Task: estimate the MACE-MPA-0 (machine-learned potential) result for PtAu4In (space group P-6m2).
Answer: V/N 18 A^3/atom